Formula	Symmetry	Functional	Result
LaMg2ZnP3	P63/mmc, #194	r2SCAN meta-GGA	mean phonon frequency (La) 113 cm-1; mean phonon frequency (Mg) 233 cm-1; mean phonon frequency (Zn) 128 cm-1; mean phonon frequency (P) 253 cm-1
Na2S·5H2O	Cmcm, #63	r2SCAN+rVV10	mean phonon frequency (Na) 193 cm-1; mean phonon frequency (O) 359 cm-1; mean phonon frequency (H) 1640 cm-1; mean phonon frequency (S) 175 cm-1
SrZnCr2O8	R-3, #148	r2SCAN meta-GGA	mean phonon frequency (Sr) 84 cm-1; mean phonon frequency (Zn) 161 cm-1; mean phonon frequency (Cr) 452 cm-1; mean phonon frequency (O) 443 cm-1
Zn2SnTe4	P-42m, #111	r2SCAN+rVV10	mean phonon frequency (Zn) 135 cm-1; mean phonon frequency (Sn) 130 cm-1; mean phonon frequency (Te) 104 cm-1
HfZrGa	Fmmm, #69	r2SCAN meta-GGA	mean phonon frequency (Hf) 105 cm-1; mean phonon frequency (Zr) 145 cm-1; mean phonon frequency (Ga) 174 cm-1
LiAsF6	R-3, #148	r2SCAN meta-GGA	mean phonon frequency (Li) 305 cm-1; mean phonon frequency (As) 354 cm-1; mean phonon frequency (F) 356 cm-1
NbO-type WN	-	r2SCAN meta-GGA	mean phonon frequency (W) 147 cm-1; mean phonon frequency (N) 582 cm-1
K2CuP	Cmcm	r2SCAN+rVV10	mean phonon frequency (K) 112 cm-1; mean phonon frequency (Cu) 129 cm-1; mean phonon frequency (P) 231 cm-1
YCrW2O8	P2/c, #13	r2SCAN+U	mean phonon frequency (Y) 191 cm-1; mean phonon frequency (Cr) 271 cm-1; mean phonon frequency (W) 187 cm-1; mean phonon frequency (O) 454 cm-1
PdRhO2 delafossite	-	r2SCAN meta-GGA	mean phonon frequency 380 cm-1; Debye temperature of the mean phonon frequency 729 K; widest phonon gap 113 cm-1; zero point energy 70.7 meV/atom; isochoric specific heat at 298 K 0.304 J/(g K)
CaB4O6F2	P-1, #2	r2SCAN meta-GGA	mean phonon frequency (Ca) 203 cm-1; mean phonon frequency (B) 908 cm-1; mean phonon frequency (O) 590 cm-1; mean phonon frequency (F) 322 cm-1
NaSnP	P63mc, #186	r2SCAN+rVV10	mean phonon frequency (Na) 134 cm-1; mean phonon frequency (Sn) 110 cm-1; mean phonon frequency (P) 254 cm-1
Gd2WO6	P2/c, #13	r2SCAN meta-GGA	mean phonon frequency (Gd) 137 cm-1; mean phonon frequency (W) 198 cm-1; mean phonon frequency (O) 443 cm-1
NiCoGaO4	P4122, #91	r2SCAN+U	mean phonon frequency (Ni) 250 cm-1; mean phonon frequency (Co) 344 cm-1; mean phonon frequency (Ga) 247 cm-1; mean phonon frequency (O) 503 cm-1
Ag2SnTeS2	Cmc21, #36	r2SCAN+rVV10	mean phonon frequency (Ag) 68 cm-1; mean phonon frequency (Sn) 132 cm-1; mean phonon frequency (Te) 104 cm-1; mean phonon frequency (S) 240 cm-1
Ba2BiVO6	Cmc21, #36	r2SCAN meta-GGA	mean phonon frequency (Ba) 99 cm-1; mean phonon frequency (Bi) 110 cm-1; mean phonon frequency (V) 415 cm-1; mean phonon frequency (O) 379 cm-1
A15 Nb3Pt	Pm-3n, #223	r2SCAN meta-GGA	mean phonon frequency (Nb) 156 cm-1; mean phonon frequency (Pt) 95 cm-1
C18H20MnN4O8	P-1	r2SCAN+rVV10	mean phonon frequency (N) 698 cm-1; mean phonon frequency (H) 1690 cm-1; mean phonon frequency (Mn) 183 cm-1; mean phonon frequency (C) 870 cm-1; mean phonon frequency (O) 440 cm-1
CsCoCl3	P63/mmc	r2SCAN+U+rVV10	mean phonon frequency (Cs) 56 cm-1; mean phonon frequency (Co) 157 cm-1; mean phonon frequency (Cl) 165 cm-1
CaZrV2O8	I-4m2	r2SCAN meta-GGA	mean phonon frequency (Ca) 249 cm-1; mean phonon frequency (Zr) 194 cm-1; mean phonon frequency (V) 428 cm-1; mean phonon frequency (O) 435 cm-1
Sr4Ta2O9	P-3c1, #165	r2SCAN meta-GGA	mean phonon frequency (Sr) 146 cm-1; mean phonon frequency (Ta) 175 cm-1; mean phonon frequency (O) 416 cm-1
TiGeO4	Cmmm	r2SCAN meta-GGA	mean phonon frequency (Ti) 305 cm-1; mean phonon frequency (Ge) 266 cm-1; mean phonon frequency (O) 483 cm-1
BPSe4	I222, #23	r2SCAN+rVV10	mean phonon frequency (B) 557 cm-1; mean phonon frequency (P) 381 cm-1; mean phonon frequency (Se) 144 cm-1
Zr2TiO6	P42/mnm, #136	r2SCAN meta-GGA	mean phonon frequency (Zr) 204 cm-1; mean phonon frequency (Ti) 276 cm-1; mean phonon frequency (O) 421 cm-1
ordered Ga0.25Al0.75As	P-43m, #215	r2SCAN meta-GGA	mean phonon frequency (Ga) 173 cm-1; mean phonon frequency (Al) 304 cm-1; mean phonon frequency (As) 179 cm-1
CuGa5Se8	P-42m, #111	r2SCAN meta-GGA	mean phonon frequency (Cu) 119 cm-1; mean phonon frequency (Ga) 173 cm-1; mean phonon frequency (Se) 153 cm-1
KGeH	P21/m, #11	r2SCAN+rVV10	mean phonon frequency (K) 112 cm-1; mean phonon frequency (Ge) 134 cm-1; mean phonon frequency (H) 1049 cm-1
In3SbS2	Pmn21	r2SCAN+rVV10	mean phonon frequency (In) 89 cm-1; mean phonon frequency (Sb) 109 cm-1; mean phonon frequency (S) 162 cm-1
Rb2SeO4	Pnma	r2SCAN meta-GGA	mean phonon frequency (Rb) 79 cm-1; mean phonon frequency (Se) 328 cm-1; mean phonon frequency (O) 407 cm-1
MnInCrO4	Imma	r2SCAN+U	mean phonon frequency (Mn) 196 cm-1; mean phonon frequency (In) 182 cm-1; mean phonon frequency (Cr) 309 cm-1; mean phonon frequency (O) 446 cm-1
Ba4Ir3O10	P21/c, #14	r2SCAN meta-GGA	mean phonon frequency (Ba) 97 cm-1; mean phonon frequency (Ir) 180 cm-1; mean phonon frequency (O) 393 cm-1
LaMg3As3	R-3, #148	r2SCAN+rVV10	mean phonon frequency (La) 104 cm-1; mean phonon frequency (Mg) 236 cm-1; mean phonon frequency (As) 148 cm-1